wurtzite aluminum nitride, Al-site vacancy next to Al-site Sc (V_Al–Sc_Al), charge 0, spin 3/2, about Cs symmetry, nucleus: Al with 4 N at 1.86 to 1.89 Å, 3.8 Å from the atom with the most spin, mean of 2 alike / r2SCAN on HSE06 geometries / quadrupole coupling eQVzz/h of ²⁷Al: -3.01 MHz / net spin on the atom (in its Voronoi cell): -0.002 electrons
α-Al2O3 (R-3c), Ga on Al's site next to interstitial O, charge -1, spin 1/2, about C1 symmetry, nucleus: Al with 6 O at 1.84 to 2.04 Å, 2.73 Å from the atom with the most spin / DD-PBE0 on HSE06 geometries (remark: this charge is never the stable one) / quadrupole coupling eQVzz/h of ²⁷Al: -7.47 MHz / net spin on the atom (in its Voronoi cell): -0.006 electrons